Computed values

According to r²SCAN, a (11-20) slab of trigonal uranium lanthanum oxide ULa2O6 (space group P-3m1) (d_slab = 3.9 Å) has a γ_surf of 0.7 J/m2.
According to TM, MoB3 (space group R-3m) has a mean density of states in a window of roughly ±0.4 eV centred on EF of 0.116 states/eV per atom.